Computed values

## strontium diiodide (Pbca, no. 61)
r²SCAN+rVV10 results
calculated VBM–CBM gap: 4.42 eV

## SnAuMnNbSi (Cm, no. 8)
r2SCAN meta-GGA results
crystal density: 8.65 g cm⁻³
energy relative to competing phases: 135 meV atom⁻¹
cohesive energy: 4.49 eV atom⁻¹
total density of states (TDOS) at EF: 0.39 per eV per atom

## Ti₉ScTe₁₂ (C2/m, no. 12)
DFT (PBEsol) results
calculated VBM–CBM gap: 0.00 eV

## NbMoSn2 (P-3m1)
r2SCAN meta-GGA results
crystal density: 6.92 g cm⁻³
energy relative to competing phases: 70 meV atom⁻¹
cohesive energy: 4.67 eV atom⁻¹
total density of states (TDOS) at EF: 0.38 per eV per atom

## Co3Ni (P63/mmc)
DFT (PBEsol) results
bulk modulus B0: 245 GPa

## VFeCuO₅ (C2/c, no. 15)
r2SCAN meta-GGA results
calculated VBM–CBM gap: 0.98 eV

## Rh₈Mo (I4/mmm, no. 139)
r2SCAN meta-GGA results
crystal density: 12.23 g cm⁻³
energy relative to competing phases: -18 meV atom⁻¹
cohesive energy: 5.60 eV atom⁻¹
total density of states (TDOS) at EF: 0.99 per eV per atom

## MgTe (P4/nmm)
r²SCAN+rVV10 results
calculated VBM–CBM gap: 2.34 eV
expt.: MgTe (phase not stated): band gap = 3.5 eV (approximate)

## Rh2Si2Se (P21/m)
r²SCAN+rVV10 results
formation enthalpy: -0.69 eV atom⁻¹

## Cr₄Mg₂ScLiSi₄ (Pm, no. 6)
r2SCAN meta-GGA results
shear modulus μ: 47 GPa
Young's modulus: 119 GPa

## iron sesquioxide (Ia3̄, no. 206)
r²SCAN+U results
bulk modulus B0: 202 GPa
expt.: Fe2O3 (hematite, R-3c): bulk modulus = 206.6 GPa (298 K, adiabatic)

## K2NaAlH6 (Fm-3m)
r2SCAN meta-GGA results
shear modulus μ: 25 GPa
Young's modulus: 58 GPa

## CuOHBr (P1̄, no. 2)
r²SCAN+rVV10 results
crystal density: 4.52 g cm⁻³
energy relative to competing phases: 13 meV atom⁻¹
cohesive energy: 3.45 eV atom⁻¹

## Ni₃NbP₃ (P2₁/m, no. 11), ISPIN = 1
r²SCAN+rVV10 results
mean atomic volume: 12.2 Å³/atom

## Hg₄SiO₄ (P1̄, no. 2)
r²SCAN+rVV10 results
mean atomic volume: 17.1 Å³/atom

## LiMn2Co2Sb2 (P-4m2)
r2SCAN meta-GGA results
shear modulus μ: 66 GPa
Young's modulus: 161 GPa